Calculations on a neutral Zr vacancy in ZrTi2N3 (I4/mmm) (30-atom cell) with AM05 yield an average DOS within approximately ±0.4 eV of the Fermi level of 0.343 states/eV per atom. Calculations on MoWGeSi₃ (Cm, #8) with optB88-vdW yield an average DOS within approximately ±0.4 eV of the Fermi level of 0.159 states/eV per atom. Calculations on a neutral Ti vacancy (3-fold site) in Ti3Ta3Al2C4 (P-3m1) (48-atom cell) with r²SCAN yield an average DOS within approximately ±0.4 eV of the Fermi level of 0.333 states/eV per atom. With PBEsol, we obtain for Al substituting for Si in HfMoSi (Pnma) (12.5% Al) an average DOS within approximately ±0.4 eV of the Fermi level of 0.390 states/eV per atom. Calculations on Zr₂SiGe (Pmmm, #47) with WC yield an average DOS within approximately ±0.4 eV of the Fermi level of 0.496 states/eV per atom. Calculations on manganese replacing zirconium in Ta₂ZrC₃ (P-3m1, #164) (site fraction 1/4) with SCAN yield an average DOS within approximately ±0.4 eV of the Fermi level of 0.307 states/eV per atom, a spin polarization near the Fermi level of 12.67 %, a total spin magnetic moment of the cell of 3.798 μ_B and a largest atomic spin magnetic moment of 3.434 μ_B. Calculations on an isolated sheet of CoFeO₄ with WC yield an average DOS within approximately ±0.4 eV of the Fermi level of 0.691 states/eV per atom, a spin polarization near the Fermi level of -55.47 % and a largest atomic spin magnetic moment of 1.839 μ_B. With PBEsol, we obtain for indium replacing tin (site 5 of 5) in SnGe (Imm2, #44) (site fraction 1/15) (remark: doubtful: it relaxed to a cell whose proportions differ from the given one's by over 8%) an average DOS within approximately ±0.4 eV of the Fermi level of 0.128 states/eV per atom. With SCAN, we obtain for a neutral tantalum monovacancy in Ti₂TaNbSi₄ (Pmmm, #47) (32 atoms/cell) an average DOS within approximately ±0.4 eV of the Fermi level of 0.494 states/eV per atom. Calculations on B substituting for Sn (next to 1 C) in Sn2CGe (Cm) (1 in 18) with PBE yield an average DOS within approximately ±0.4 eV of the Fermi level of 0.163 states/eV per atom. With PBE+D3(BJ), we obtain for Br substituting for S (site 3 of 3) in TaMoS3Te (P3m1) (1 in 12) an average DOS within approximately ±0.4 eV of the Fermi level of 0.294 states/eV per atom. Calculations on a neutral oxygen monovacancy (site 3 of 4) in IrRu₂TiO₈ (Cmm2, #35) (24 atoms/cell) with LDA yield an average DOS within approximately ±0.4 eV of the Fermi level of 0.577 states/eV per atom. With PBEsol, we obtain for a neutral W vacancy in WMoSi4 (Cmmm) (36-atom cell) an average DOS within approximately ±0.4 eV of the Fermi level of 0.126 states/eV per atom. Calculations on the neutral nitrogen interstitial in fcc Ir (27 atoms/cell) with r²SCAN yield an average DOS within approximately ±0.4 eV of the Fermi level of 0.893 states/eV per atom. With MS2, we obtain for a neutral platinum monovacancy (site 1 of 5) in Pt₅S₄Se₆ (P1, #1) (30 atoms/cell) (remark: doubtful) an average DOS within approximately ±0.4 eV of the Fermi level of 0.246 states/eV per atom. Calculations on AuCu3-type Sn₃La with PBEsol yield an average DOS within approximately ±0.4 eV of the Fermi level of 0.558 states/eV per atom. With PBE, we obtain for Os₄ScLu (P6₃mc, #186) an average DOS within approximately ±0.4 eV of the Fermi level of 0.922 states/eV per atom and a ΔE_mix vs. P63/mmc LuOs₂ and P63/mmc ScOs₂ of 1.348 meV/atom. Calculations on Al₂VMn₃B₄ (Cm, #8) with r²SCAN yield an average DOS within approximately ±0.4 eV of the Fermi level of 0.398 states/eV per atom and a ΔE_mix vs. Cmmm Mn₂AlB₂ and Cmmm V₂AlB₂ of 5.416 meV/atom. With r²SCAN, we obtain for a neutral aluminum monovacancy in AlRu₂Nb (P4/mmm, #123) (32 atoms/cell) an average DOS within approximately ±0.4 eV of the Fermi level of 0.266 states/eV per atom. Calculations on Zn substituting for Mn in AuMnSn (F-43m) (12.5% Zn) with PBEsol yield an average DOS within approximately ±0.4 eV of the Fermi level of 0.324 states/eV per atom, a spin polarization near the Fermi level of 20.91 %, a total spin magnetic moment of the cell of 28.14 μ_B and a largest atomic spin magnetic moment of 3.909 μ_B. With PBE, we obtain for MoWN₂ (Pmm2, #25) an average DOS within approximately ±0.4 eV of the Fermi level of 0.518 states/eV per atom. Calculations on MoW₃GeSi₇ (Pm, #6) with WC yield an average DOS within approximately ±0.4 eV of the Fermi level of 0.141 states/eV per atom. With PBEsol, we obtain for Ru₃Pd (Imm2, #44) an average DOS within approximately ±0.4 eV of the Fermi level of 1.091 states/eV per atom, a ħω_p (directional average) of 5.902 eV, a mean ρ_0 × λ over crystal directions of 6.492 10⁻¹⁶ Ω m² and a mixing energy relative to Ru and Pd in the P63/mmc structure of 159.8 meV/atom. Calculations on neutral indium on the gold site (next to 3 Ag, 6 Au and 2 In) in InAgAu₃ (P3m1, #156) (30 atoms/cell) with r²SCAN (remark: doubtful) yield an average DOS within approximately ±0.4 eV of the Fermi level of 0.350 states/eV per atom. With PBEsol, we obtain for PbMg₅ (P-62m, #189) an average DOS within approximately ±0.4 eV of the Fermi level of 0.426 states/eV per atom. With LDA, we obtain for Sn₆Ge₃Si₅ (P1, #1) an average DOS within approximately ±0.4 eV of the Fermi level of 0.093 states/eV per atom. With PBE, we obtain for a neutral N interstitial in MnB2 (P6/mmm) (24-atom cell) (remark: not the ground state) an average DOS within approximately ±0.4 eV of the Fermi level of 0.442 states/eV per atom, a spin polarization near the Fermi level of -0.81 %, a total spin magnetic moment of the cell of 12.41 μ_B and a largest atomic spin magnetic moment of 1.957 μ_B. Calculations on a neutral oxygen monovacancy (next to 4 Y) in Ru₂Y₂O₇ pyrochlore (44 atoms/cell) with r²SCAN yield an average DOS within approximately ±0.4 eV of the Fermi level of 0.239 states/eV per atom and a spin polarization near the Fermi level of -99.27 %. Calculations on germanium replacing silicon in TaTiSi₂ (Immm, #71) (site fraction 1/16) with PBE yield an average DOS within approximately ±0.4 eV of the Fermi level of 0.501 states/eV per atom. Calculations on bismuth replacing titanium in TaTiCN (R3m, #160) (site fraction 1/13) with PBEsol yield an average DOS within approximately ±0.4 eV of the Fermi level of 0.324 states/eV per atom. With r²SCAN, we obtain for W₃TiGe₈ (Pm, #6) an average DOS within approximately ±0.4 eV of the Fermi level of 0.310 states/eV per atom. With AM05, we obtain for molybdenum replacing manganese in Sn₂Mn (I4/mcm, #140) (with 25% molybdenum) an average DOS within approximately ±0.4 eV of the Fermi level of 0.697 states/eV per atom, a spin polarization near the Fermi level of -11.68 %, a total spin magnetic moment of the cell of 7.001 μ_B and a largest atomic spin magnetic moment of 2.771 μ_B.